DFT results

Boltzmann equation in PET-MAD, on a structure that the potential relaxed and DFT didn't run on Ag2MgSiTe4 (space group I-4, No. 82), temperature: 300 finished: mean lattice thermal conductivity at 300 K by the Boltzmann equation in a learned potential = 1.36 W/(m K), lattice thermal conductivity in its best direction at 300 K by the Boltzmann equation in a learned potential = 1.42 W/(m K), lattice thermal conductivity in its worst direction at 300 K by the Boltzmann equation in a learned potential = 1.33 W/(m K), ratio of the best direction's lattice thermal conductivity to the worst's at 300 K by the Boltzmann equation in a learned potential = 1.07, mean lattice thermal conductivity with one isotope of each element at 300 K by the Boltzmann equation in a learned potential = 1.38 W/(m K), mean width of the phonons, as a share of their frequency, at 300 K by the Boltzmann equation in a learned potential = 2.98 %
Boltzmann equation in PET-MAD, on a structure that the potential relaxed and DFT didn't run on AgZnSbSe4 (space group I-4, No. 82), temperature: 300 finished: mean lattice thermal conductivity at 300 K by the Boltzmann equation in a learned potential = 1.39 W/(m K), lattice thermal conductivity in its best direction at 300 K by the Boltzmann equation in a learned potential = 1.55 W/(m K), lattice thermal conductivity in its worst direction at 300 K by the Boltzmann equation in a learned potential = 1.31 W/(m K), ratio of the best direction's lattice thermal conductivity to the worst's at 300 K by the Boltzmann equation in a learned potential = 1.18, mean lattice thermal conductivity with one isotope of each element at 300 K by the Boltzmann equation in a learned potential = 1.40 W/(m K), mean width of the phonons, as a share of their frequency, at 300 K by the Boltzmann equation in a learned potential = 3.13 %
Boltzmann equation in PET-MAD, on a structure that the potential relaxed and DFT didn't run on Be4V2O9 (space group P-4, No. 81), temperature: 300, grain: 20 finished: mean lattice thermal conductivity at 300 K by the Boltzmann equation in a learned potential = 24.67 W/(m K), lattice thermal conductivity in its best direction at 300 K by the Boltzmann equation in a learned potential = 27.75 W/(m K), lattice thermal conductivity in its worst direction at 300 K by the Boltzmann equation in a learned potential = 23.13 W/(m K), ratio of the best direction's lattice thermal conductivity to the worst's at 300 K by the Boltzmann equation in a learned potential = 1.20, mean lattice thermal conductivity with one isotope of each element at 300 K by the Boltzmann equation in a learned potential = 24.71 W/(m K), mean width of the phonons, as a share of their frequency, at 300 K by the Boltzmann equation in a learned potential = 0.59 %
Boltzmann equation in PET-MAD, on a structure that the potential relaxed and DFT didn't run on SnIr2Se3 (space group P21, No. 4), temperature: 300 finished: mean lattice thermal conductivity at 300 K by the Boltzmann equation in a learned potential = 9.04 W/(m K), lattice thermal conductivity in its best direction at 300 K by the Boltzmann equation in a learned potential = 9.36 W/(m K), lattice thermal conductivity in its worst direction at 300 K by the Boltzmann equation in a learned potential = 8.59 W/(m K), ratio of the best direction's lattice thermal conductivity to the worst's at 300 K by the Boltzmann equation in a learned potential = 1.09, mean lattice thermal conductivity with one isotope of each element at 300 K by the Boltzmann equation in a learned potential = 9.29 W/(m K), mean width of the phonons, as a share of their frequency, at 300 K by the Boltzmann equation in a learned potential = 0.51 %
Boltzmann equation in PET-MAD, on a structure that the potential relaxed and DFT didn't run on magnesium metagermanate (MgGeO3) (space group R-3, No. 148), temperature: 300 finished: mean lattice thermal conductivity at 300 K by the Boltzmann equation in a learned potential = 15.81 W/(m K), lattice thermal conductivity in its best direction at 300 K by the Boltzmann equation in a learned potential = 16.82 W/(m K), lattice thermal conductivity in its worst direction at 300 K by the Boltzmann equation in a learned potential = 13.79 W/(m K), ratio of the best direction's lattice thermal conductivity to the worst's at 300 K by the Boltzmann equation in a learned potential = 1.22, mean lattice thermal conductivity with one isotope of each element at 300 K by the Boltzmann equation in a learned potential = 16.26 W/(m K), mean width of the phonons, as a share of their frequency, at 300 K by the Boltzmann equation in a learned potential = 1.17 %
Boltzmann equation in PET-MAD, on a structure that the potential relaxed and DFT didn't run on Cs7KPb7SnO12 (space group R3, No. 146), temperature: 300 finished: mean lattice thermal conductivity at 300 K by the Boltzmann equation in a learned potential = 0.72 W/(m K), lattice thermal conductivity in its best direction at 300 K by the Boltzmann equation in a learned potential = 0.73 W/(m K), lattice thermal conductivity in its worst direction at 300 K by the Boltzmann equation in a learned potential = 0.69 W/(m K), ratio of the best direction's lattice thermal conductivity to the worst's at 300 K by the Boltzmann equation in a learned potential = 1.06, mean lattice thermal conductivity with one isotope of each element at 300 K by the Boltzmann equation in a learned potential = 0.72 W/(m K), mean width of the phonons, as a share of their frequency, at 300 K by the Boltzmann equation in a learned potential = 7.16 %
Boltzmann equation in PET-MAD, on a structure that the potential relaxed and DFT didn't run on MgRuSe4 (space group P21/c, No. 14), temperature: 300 finished: mean lattice thermal conductivity at 300 K by the Boltzmann equation in a learned potential = 7.08 W/(m K), lattice thermal conductivity in its best direction at 300 K by the Boltzmann equation in a learned potential = 7.49 W/(m K), lattice thermal conductivity in its worst direction at 300 K by the Boltzmann equation in a learned potential = 6.30 W/(m K), ratio of the best direction's lattice thermal conductivity to the worst's at 300 K by the Boltzmann equation in a learned potential = 1.19, mean lattice thermal conductivity with one isotope of each element at 300 K by the Boltzmann equation in a learned potential = 7.43 W/(m K), mean width of the phonons, as a share of their frequency, at 300 K by the Boltzmann equation in a learned potential = 0.82 %
Boltzmann equation in PET-OMat, on a structure that the potential relaxed and DFT didn't run on Cu2BeO3 (space group I-4m2), temperature: 300 finished: mean lattice thermal conductivity at 300 K by the Boltzmann equation in a learned potential = 29.47 W/(m K), lattice thermal conductivity in its best direction at 300 K by the Boltzmann equation in a learned potential = 33.62 W/(m K), lattice thermal conductivity in its worst direction at 300 K by the Boltzmann equation in a learned potential = 21.16 W/(m K), ratio of the best direction's lattice thermal conductivity to the worst's at 300 K by the Boltzmann equation in a learned potential = 1.59, mean lattice thermal conductivity with one isotope of each element at 300 K by the Boltzmann equation in a learned potential = 30.13 W/(m K), mean width of the phonons, as a share of their frequency, at 300 K by the Boltzmann equation in a learned potential = 0.90 %
Boltzmann equation in PET-MAD, on a structure that the potential relaxed and DFT didn't run on TlAg2Ga3Al4S12 (space group P21, No. 4), temperature: 300 finished: mean lattice thermal conductivity at 300 K by the Boltzmann equation in a learned potential = 0.45 W/(m K), lattice thermal conductivity in its best direction at 300 K by the Boltzmann equation in a learned potential = 0.53 W/(m K), lattice thermal conductivity in its worst direction at 300 K by the Boltzmann equation in a learned potential = 0.36 W/(m K), ratio of the best direction's lattice thermal conductivity to the worst's at 300 K by the Boltzmann equation in a learned potential = 1.49, mean lattice thermal conductivity with one isotope of each element at 300 K by the Boltzmann equation in a learned potential = 0.45 W/(m K), mean width of the phonons, as a share of their frequency, at 300 K by the Boltzmann equation in a learned potential = 3.20 %
Boltzmann equation in PET-MAD, on a structure that the potential relaxed and DFT didn't run on yttrium monoaluminate (YAlO3) (space group Pnma, No. 62), temperature: 300, grain: 20 finished: mean lattice thermal conductivity at 300 K by the Boltzmann equation in a learned potential = 9.69 W/(m K), mean lattice thermal conductivity with one isotope of each element at 300 K by the Boltzmann equation in a learned potential = 9.69 W/(m K), mean width of the phonons, as a share of their frequency, at 300 K by the Boltzmann equation in a learned potential = 1.50 %, share of the lattice thermal conductivity that is tunnelling between modes at 300 K by the Boltzmann equation in a learned potential = 6.00 %, share of the heat-carrying phonons' scattering that is by four-phonon collisions at 300 K by the Boltzmann equation in a learned potential = 3.0 %, free path beyond which half of the heat is carried at 300 K by the Boltzmann equation in a learned potential = 41.0 nm [observed: thermal conductivity = 11 W/(m K) (orthorhombic)]
Boltzmann equation in PET-MAD, on a structure that the potential relaxed and DFT didn't run on Li3BaYCd2Sb4 (space group P21/m, No. 11), temperature: 300 finished: mean lattice thermal conductivity at 300 K by the Boltzmann equation in a learned potential = 1.16 W/(m K), lattice thermal conductivity in its best direction at 300 K by the Boltzmann equation in a learned potential = 1.33 W/(m K), lattice thermal conductivity in its worst direction at 300 K by the Boltzmann equation in a learned potential = 0.94 W/(m K), ratio of the best direction's lattice thermal conductivity to the worst's at 300 K by the Boltzmann equation in a learned potential = 1.41, mean lattice thermal conductivity with one isotope of each element at 300 K by the Boltzmann equation in a learned potential = 1.17 W/(m K), mean width of the phonons, as a share of their frequency, at 300 K by the Boltzmann equation in a learned potential = 4.72 %
Boltzmann equation in PET-MAD, on a structure that the potential relaxed and DFT didn't run on NaCoGeO4 (space group Pmmn, No. 59), temperature: 300 finished: mean lattice thermal conductivity at 300 K by the Boltzmann equation in a learned potential = 12.57 W/(m K), lattice thermal conductivity in its best direction at 300 K by the Boltzmann equation in a learned potential = 17.92 W/(m K), lattice thermal conductivity in its worst direction at 300 K by the Boltzmann equation in a learned potential = 3.32 W/(m K), ratio of the best direction's lattice thermal conductivity to the worst's at 300 K by the Boltzmann equation in a learned potential = 5.40, mean lattice thermal conductivity with one isotope of each element at 300 K by the Boltzmann equation in a learned potential = 12.81 W/(m K), mean width of the phonons, as a share of their frequency, at 300 K by the Boltzmann equation in a learned potential = 1.12 %